| Crystal | Space group | Case | Functional | Remark | Result |
|---|---|---|---|---|---|
| a-Si₂N₂O (1.7 NH₂ nm⁻², 3.4 OH nm⁻², 3.4 NH nm⁻²) | - | etch step (*NH)2(*O)Si(OH) + HCl(g) → (*NH)2SiCl(OH) + *OH (HCl breaking the Si-O back bond), Si site, starting coordination 2 O (1.62, 1.66 Å) + 2 N (1.70, 1.73 Å), rupture of the 1.66 Å bond, lateral cell area 1.18 nm² | HSE06-D3(BJ)//r2SCAN+rVV10 | its edge-sharing tetrahedra may be unusually reactive; one patch of a glass that a learned potential made; one site of one small amorphous model; the surface is metastable, as it has a lower form | computed band gap of the thin slab with adsorbed products, including surface states 5.21 eV |
| carbon vacancy close to the interface between a SiO₂ overlayer and 4H-SiC(11̄00) | - | on the 4H-SiC side, 1.2 Å from interface 2, site with 4 Si nearest neighbors | HSE06 hybrid DFT | one site in one model; not converged with the cell's size; this method missed its lab check; includes rebonding | ΔQ (+2/0) 12.4 amu^½ Å |
| non-crystalline In-Ga oxide of metal composition In:Ga = 1:2 | - | Ga atom (bonded to 4 O; to 5 O without the defect; 3.05 Å from the defect) at interstitial H (charge -1; as a hydroxyl; nearest metals In at 2.5 Å, In at 2.5 Å, In at 2.5 Å, Ga at 2.9 Å and Ga at 3.1 Å) | r2SCAN meta-GGA | not checked against measurements; a learned potential made the glass; metals trap two of the electrons, and in HSE06 such forms are almost never as stable as charge +1; includes a lasting rearrangement of the glass; without the cell's charged background, about 0.2 eV higher per unit of positive charge; with the core hole its sign may differ | initial-state chemical shift of the Ga 1s binding energy from its mean in the defect-free film 0.26 eV; Ga 1s binding energy shift in the initial-state approximation, relative to the same atom without the defect -0.05 eV |
| Hf(0001)/w-ZnO(0001)/Hf(0001) junction in short circuit | - | 8 cation planes thick, hcp Hf strained to fit the film, single domain, planes counted from the interface that the polarization points away from | r2SCAN+rVV10 | not checked against measurements; an interface reacted | layer-resolved out-of-plane cation–anion polar shift (cation layer 7) 0.74 Å; layer-resolved out-of-plane cation–anion polar shift (cation layer 8) -2.01 Å |
| amorphous SiO2 with 4.1 OH per nm² | - | band of the umbrella of CH3 bonded to Si (mixed with the twist of CH2 bonded to C and N; 3 modes per cell) at the reacting site after the step O-H* + SiMe3(NC4H8) → O-SiMe2(NC4H8)* + CH4, 1.5 nm² cell | r2SCAN+rVV10 | such values missed their lab check in r2SCAN+rVV10; one small patch, and a learned potential made the glass; the product may have lower forms | ω_harm (lowest mode of the band) 1272 cm-1; max. harmonic freq. in the band 1280 cm-1 |
| BH₂ on Ru(0001) with 6.9 preadsorbed Cl atoms per nm² | - | 1.02 nm² surface supercell | RPBE//rev-vdW-DF2 | the same calculation in rev-vdW-DF2 missed its lab check on clean surfaces | formation energy w.r.t. BH₃(g) + H₂(g) -0.93 eV; change in adsorbate binding energy from the clean surface (positive = weakened, negative = strengthened) 0.84 eV |
| zinc blende Al0.67Sc0.33N with Zn on 8.33% of the cation sites and Ti on 8.33% of the cation sites | - | stress-free, one quasi-random Al24Sc16Ti4Zn4N48 cell | HSE06 on r2SCAN+rVV10 geometries | not checked against measurements | valence band edge relative to the wurtzite VBM, with levels aligned at the anions 0.04 eV; shift of the conduction band minimum from its wurtzite-phase value, referenced to the anions 0.02 eV |
| pristine (110) surface of rutile GeO₂ | - | ordered monolayer of the carboxylic acid C5H10O2 (R-COOH → RCOO* + H*, R = butyl, H* on a surface anion), 4.2 molecules per square nanometre, with 3 in the computational cell | optB88-vdW on rev-vdW-DF2 geometries | not checked against measurements; sensitive to the slab's thickness; protons moved, so the layer isn't quite the equation's product | SAM formation energy per molecule vs the unfunctionalized surface and gas-phase precursor (negative if exothermic) -2.25 eV |
| isolated SbCl₃(py) complex splitting into SbCl₃ and pyridine | - | py: pyridine | ωB97M-V//ωB97X-D3(BJ) | not checked against measurements | D_0 0.51 eV |
| amorphous In-Ga-Zn oxide (In:Ga:Zn = 2:3:1) | - | In atom (neighbours O at 2.07, 2.12, 2.15, 2.16 and 2.44 Å; H at 2.07 Å; nearest metal Zn at 3.00 Å; 2.07 Å from the defect) at an O vacancy with one H 2.3 Å away (charge 0; as H on metal; the missing O was bonded to 2 In and 1 Ga; the metals nearest to the vacant site are Ga at 1.7 Å, In at 1.8 Å, In at 2.5 Å, Ga at 2.9 Å and Zn at 3.1 Å) | r2SCAN meta-GGA | a learned potential made the glass; this form is never the stable one in HSE06 | integrated s spin density within the atom's PAW sphere 0.011 electrons; np↑ − np↓ within the atomic PAW sphere 0.017 electrons; nd↑ − nd↓ in the atom's PAW sphere 0.011 electrons |
| monoclinic arsenic selenide | C2/m, No. 12 | Mn replacing As (Mn_As), Wyckoff letter i, multiplicity 4, bonded to 6 Se, mean bond length 2.68 Å | r2SCAN+rVV10 | this charge state isn't settled | Mn–Se nearest-neighbour bond length for charge +1 2.47 Å; distance of the Mn atom from the lattice site, charge +1 0.13 Å; Mn–Se nearest-neighbour bond length for charge 0 2.49 Å; distance of the Mn atom from the lattice site, charge 0 0.13 Å; Mn–Se nearest-neighbour bond length for charge -1 2.63 Å; distance of the Mn atom from the lattice site, charge -1 0.09 Å |
| SiH₃N(CH₃)₂* → SiH₂N(CH₃)₂* + H* on a CoSi(100) slab (Co/Si-terminated) with a preadsorbed Cp coverage of 1.9 nm⁻² | - | 1.56 nm² surface supercell | rev-vdW-DF2 | - | d(Si–H) at the transition state for the bond being cleaved 2.17 Å; magnitude of the imaginary vibrational wavenumber at the saddle point, slab kept rigid 411 cm-1; net charge on the adsorbate at the saddle point (Bader partitioning) -0.20 e; ZPE correction to the forward barrier -0.05 eV |
| m-HfO₂(1̄11) surface, adsorbate-free | - | reaction InMe3 → InMe2* + Me* (dissociative adsorption), 1.31 nm² surface cell | r2SCAN+rVV10 | the saddle may be that of another motion; charges from the smooth valence density | transition-state Bader charge of the reacting hafnium atom 2.61 e; transition-state Bader charge of the reacting oxygen atom -1.28 e; transition-state Bader charge of the reacting indium atom 1.38 e; transition-state Bader charge of the reacting carbon atom -0.40 e |
| (OH + H)/Si₀.₅Ge₀.₅(100) (one Si–OH and one Ge–H per dimer, alternate sides of the row) | - | etch step (*Ge)2(*GeH)Si(OH) + HF(g) + HF(g) → (*Ge)2(*GeH)SiF + HF(g) + H2O(g) (HF replacing OH, with a second HF as the proton's relay), reacting Si: initial d(Si-O) = 1.66 Å, d(Si-Ge) = 2.39, 2.39, 2.46 Å, 1.66 Å bond broken, 1.22 nm² supercell | transition-state theory on rev-vdW-DF2//r2SCAN+rVV10 | r2SCAN+rVV10 missed its lab check on barriers; one random arrangement of the alloy | log10(k/s⁻¹) for barrier crossing from the adsorbed state at 25 °C -2.9; log10(k/s⁻¹) for barrier crossing from the adsorbed state at 250 °C 3.5; log10(k/s⁻¹) for barrier crossing from the adsorbed state at 600 °C 6.8 |
| hexagonal molybdenum monocarbide | P6̄m2, No. 187 | Au replacing C (Au_C) | r2SCAN meta-GGA | - | q_Bader(Au) -0.64 e; atomic magnetic moment of gold 0 μB; relaxation volume ΔV_rel 17.3 Å3; minimum Au-Mo distance 2.41 Å; minimum Au-C distance 2.82 Å |
| aqueous-phase reaction of H₂O₂ with the germanium silicate model cluster GeF₃–OSi(OH)₃ that breaks the Ge–O bond but preserves the O–O bond | - | plus 3 explicit H2O, etchant conc. 1 M, proceeding associatively on a path other than the lowest found | PBE0-D3(BJ)/SMD//B3LYP-D4 | this method missed its lab check; rough, as a constrained structure stands in for a saddle | ΔG‡(25 °C, largest rise from reactants or any earlier minimum) 42.8 kJ/mol |
| SiH4 adsorbed on Si-terminated CoSi2(111) precovered with 3.4 acac per nm² | - | 1.49 nm² cell, acac: acetylacetonate | RPBE//rev-vdW-DF2 | the same calculation in rev-vdW-DF2 missed its lab check on clean surfaces; the surface itself rearranges; the layer rearranges into a lower form than its reference; the layer has a lower arrangement that the search missed | adsorption energy ΔE_ads (exothermic negative) 0.09 eV |
| F on O's site in amorphous Ga-Zn oxide (Ga:Zn = 1:1) | - | charge -1, as a fluoride ion, with two electrons trapped near it, with F bonded to Ga at 1.93 Å, Zn at 2.35 Å, Zn at 2.36 Å | r2SCAN meta-GGA | a learned potential made the glass | highest local vibrational mode frequency of the defect (harmonic, frozen host) 383 cm-1; q_Bader of that F -0.81 e |
| O₂/Ni(100), clean surface | - | molecular adsorption, coverage 1.04 nm⁻² | r2SCAN+rVV10 | at best metastable, as a reacted form is lower in r2SCAN+rVV10 | deformation energy of the surface 0.08 eV; energy cost of distorting the adsorbate from its free geometry to its adsorbed geometry 0.70 eV; adsorbate-slab interaction energy, excluding deformation energies -1.93 eV; E_ads,nl (nonlocal dispersion part of the adsorption energy) -0.16 eV; ZPE change on adsorption 0.02 eV; highest harmonic vibrational frequency of the adsorbate 914 cm-1 |
| alpha-gallium(III) oxide | - | Pd interstitial (Pdᵢ), atoms exchanged with reservoirs of the pure elements | r2SCAN with HSE06 band edges | a lower state may be missing; not checked against measurements | defect formation enthalpy with the Fermi energy at midgap 4.46 eV; ground-state defect charge for EF − EV = Eg/2 2 e |
| tetragonal Nb₄N₃ | I4/mmm, No. 139 | Ta diffusion via vacancies, occupying the Nb lattice site, associated with a missing Nb atom | r2SCAN meta-GGA | - | Bader charge on Ta at the saddle point 1.43 e; local magnetic moment on Ta in the transition state 0 μB; V_rel (saddle point) -2.7 Å3; d_min(Ta-N) at the TS 2.03 Å; d_min(Ta-Nb) at the TS 2.57 Å |
| BPSG (Si₂₈B₆P₄O₇₅ model, Si:B:P = 14:3:2) | - | reaction B-O + CH3OH → B-OCH3 + H-O of one molecule with one B-O bond, B–O scission at a site chosen as representative, 1.36 Å bond, target B bound to 3 O, leaving-group O shared by 1 B and 1 Si with a bridging angle of 139° | r2SCAN+rVV10 | barely checked against measurements; the glass is a bond-switching model; other bonds change too; probably about 0.2 eV too low, to judge by coupled cluster on molecules; includes the molecule's move from another atom, where it may react more easily | ΔE‡ relative to the molecule's lowest minimum beside the bond 1.71 eV |
| single Co adatom on a freestanding 1T-HfS₂ monolayer | - | - | HSE06 hybrid DFT | depends on the cell's size; a hybrid suits the metal reservoir poorly; not checked against measurements | q = 0 formation energy w.r.t. hcp Co 0.88 eV |
| O monovacancy near the interface of Al₂O₃-capped, In-terminated InP(001) | - | 0.1 Å into the amorphous Al2O3 from interface 1, the upper cation-terminated (001) face of InP against Al2O3, at a site bonded to 1 Al + 2 In, Fermi level at the VBM of InP, against O2 molecules | r2SCAN meta-GGA | one site in one model; includes a wider rearrangement of the stack; not checked against measurements | formation energy, charge state 0 4.56 eV; formation energy, charge state -2 7.77 eV |